DFT results

With HSE06, we obtain for W incorporated on the Mg sublattice (W_Mg) in tetragonal magnesium difluoride (remark: spin-orbit coupling matters here, and is left out; less sure for a partly filled d or f shell; a charge may not be stable; the host's gap may be too narrow) a (0/2-) CTL above the VBM of 9.20 eV and a (0/2-) CTL below the CBM of 0.27 eV.